pristine anatase TiO$_2$(101), surface Ti atom (bonded to 5 O, and to S of the adsorbate; 0.7 Å below the adsorbate-free surface's top heavy atom) beside intact adsorbed H2S, θ = 0.86 nm⁻²; r2SCAN+rVV10; shortest bond length Ti-O: 1.83 Å; longest bond length Ti-O: 2.05 Å; bond length Ti-S (to the adsorbate): 2.79 Å